Crystal	Space group	System	Method	Elastic Debye temperature [K]
monoclinic LiCuClBr	Pm	1/1 superlattice	DFT (LDA)	164.4
HfMgZn4	F-43m	1 + 1 superlattice	PET-MAD-S 1.6 (machine-learned potential)	259.7